r2SCAN+rVV10 predicts that the etch step (*O)3Hf(OH) + HCl(g) → (*O)3HfCl + H2O(g) (HCl replacing OH; Hf in place of the reacting Si atom) on low-cristobalite SiO₂(101) carrying 4.9 single silanol (≡Si–OH) sites per nm² (1.63 nm² slab model) (remark: the saddle covers only a later part of the step) has a difference in outward supercell dipole between the transition state and the starting surface (TS minus surface) of -0.12 e Å.
r2SCAN+rVV10 predicts that the etch step (*Si)2(*SiH)Si(NH2) + H2O(g) → (*Si)2(*SiH)Si(OH) + NH3(g) (H2O replacing NH2) on dimerized Si(100)-(2×1) with one NH₂ at the same end of every dimer in the row and one H at the opposite end (1.18 nm² slab model) has an outward dipole difference per cell, μ_final − μ_initial, between the surfaces after and before the step, with any gaseous product desorbed of -0.06 e Å.